Simulation summary

H at the Ir/β-Si3N4 coincidence phase boundary, (111) plane of Ir against (0001) plane of β-Si3N4, Γ = 1/1.60 atoms/nm², 25:3 interface supercell, twisted by 30°, Si3N4 lattice strained 3.2% and 3.2% / PBEsol (remark: not checked against measurements; an idealized interface, with no sites tried inside the Si3N4) / energy change on moving the solute from an interstitial site in bulk Ir to the most stable segregation site: -1.89 eV